Computed values

Compound  Theory  Remark  Forward barrier E$_a$,fwd, referenced to the adsorbed reactant [eV]
splitting of adsorbed TaNBr$_2$ into adsorbed TaNBr and one bromine adatom on the nitrogen-terminated (10$\bar{1}$1) plane of epsilon-phase TaN  optB88-vdW//rev-vdW-DF2  the same calculation in rev-vdW-DF2 missed its lab check  0.38